Ru (P63/mmc), solute Co on the (0001) surface, unreconstructed, with the A step (close-packed, with a square microfacet), on the vicinal (01-19) surface with terraces 10.5 Å wide on average, between A and B steps in turn, one Co per 8.1 Å of step, with Co in place of a step-edge Ru atom | PBEsol | μ(Co) 1.3 Bohr magnetons
Cu (Fm-3m), Co impurity on the (111) surface, vicinal (332) face without reconstruction, 11.7 Å terraces separated by close-packed B ledges (triangular microfacets), one Co solute per 7.6 Å of ledge, replacing an outermost-layer Cu atom at the foot of the ledge | LDA on rescaled PBEsol geometries | μ(Co) 0.6 Bohr magnetons